Simulation summary

According to DFT-PBEsol, tetragonal ZrTi2Cu (P4/mmm) has a lowest zone-centre optic mode frequency (negative when imaginary) of 118.5 cm⁻¹, a phonon-induced electrical resistivity parallel to the basal plane at 300 K of 48.96 μΩ·cm, a ρ_ph(300 K) along c of 98.47 μΩ·cm, an e-ph coupling constant of 0.460 and an electronic mean free path ℓ at 300 K of 2.879 nm.

According to DFT-PBEsol, monoclinic Cs2SrPb2Se4 (C2/m) has a lowest zone-centre optic mode frequency (negative when imaginary) of 27.32 cm⁻¹.

At the HSE12 level, ZnPt2Si2 (C2/m) shows a lowest zone-centre optic mode frequency (negative when imaginary) of 63.91 cm⁻¹.

At the DFT-HSE06 level, Al2TaC3 (P-3m1) (+1% biaxial strain in the (10-10) plane) shows a lowest zone-centre optic mode frequency (negative when imaginary) of -26.93 cm⁻¹.

According to DFT-r2SCAN, MoPAs (Cmc21) (-2.25% biaxial strain in the (001) plane, other dimensions held) has a lowest zone-centre optic mode frequency (negative when imaginary) of 153.7 cm⁻¹.

According to DFT-HSE06, tetragonal BaSr2SnN (P4/mmm) has a lowest zone-centre optic mode frequency (negative when imaginary) of 62.47 cm⁻¹.

At the DFT-r2SCAN level, monoclinic SrIn2O4 (C2) shows a lowest zone-centre optic mode frequency (negative when imaginary) of 89.54 cm⁻¹, an average electronic part of the relative permittivity of 4.034 and a mean long-wavelength refractive index of 2.008.

According to DFT-PBEsol, K3NaSe2 (P-4m2) has a lowest zone-centre optic mode frequency (negative when imaginary) of 58.40 cm⁻¹, an average electronic part of the relative permittivity of 3.529, a mean long-wavelength refractive index of 1.879 and a birefringence Δn (n_e − n_o) of -0.001.

At the DFT-PBEsol level, rhombohedral Mg2BeZnS4 (R3m) shows a lowest zone-centre optic mode frequency (negative when imaginary) of 28.50 cm⁻¹, an average electronic part of the relative permittivity of 4.905, a directionally averaged lattice thermal conductivity κ_L at 300 K of 9.160 W/(m K), a lattice contribution to the thermal conductivity normal to the c axis at 300 K of 11.22 W/(m K), a mean phonon thermal conductivity κ_ph at 300 K, excluding phonon-isotope scattering of 9.460 W/(m K) and a mean long-wavelength refractive index of 2.215.

According to GAM, trigonal ordered HgS0.5Te0.5 (P3m1) has a lowest zone-centre optic mode frequency (negative when imaginary) of 14.30 cm⁻¹.

According to MACE-MPA-0 (machine-learned potential), orthorhombic Mg2Zn2STe3 (Pmm2) (on the lattice of Mg2Cd2STe3) has a lowest zone-centre optic mode frequency (negative when imaginary) of -45.07 cm⁻¹.

At the PET-OMat-S (machine-learned potential) level, L12 PtNi3 (+1% biaxial strain in the (001) plane) shows a lowest zone-centre optic mode frequency (negative when imaginary) of 147.0 cm⁻¹.

According to DFT-PBEsol, tetragonal Hf4ZrN4 (I4/m) has a lowest zone-centre optic mode frequency (negative when imaginary) of 128.7 cm⁻¹.

At the DFT-r2SCAN level, Pb5Au2O8 (I4/mmm) shows a lowest zone-centre optic mode frequency (negative when imaginary) of -32.08 cm⁻¹.

At the DFT-PBEsol level, cubic TiVZn4 (F-43m) (remark: not the ground state) shows a lowest zone-centre optic mode frequency (negative when imaginary) of 84.06 cm⁻¹.

At the DFT-PBEsol level, orthorhombic In4GaAsSb4 (Imm2) (at 4.5 GPa) shows a lowest zone-centre optic mode frequency (negative when imaginary) of 17.20 cm⁻¹.